Compound  Space group  System  Functional  Result
dicopper antimonide (Cu2Sb)  -  (100)-cut slab, thickness ≈ 8 Å, Mn substituted for the outermost Cu  PBE  electronic DOS in a window of about ±0.2 eV centered on the Fermi energy 0.779 states/eV per atom; spin polarisation in the vicinity of the Fermi level -41.88 %; largest atomic spin magnetic moment 3.696 μ_B
Cu2Al5  P-1  (010) surface, 17.0 Å film  WC  electronic DOS in a window of about ±0.2 eV centered on the Fermi energy 0.408 states/eV per atom
InGaO2  P3m1  sheet, 1 layer  PBE+D3(BJ)  electronic DOS in a window of about ±0.2 eV centered on the Fermi energy 0.126 states/eV per atom
monoclinic NbWSe4  Cm  2D slab, 1 layer thick  LDA  electronic DOS in a window of about ±0.2 eV centered on the Fermi energy 0.607 states/eV per atom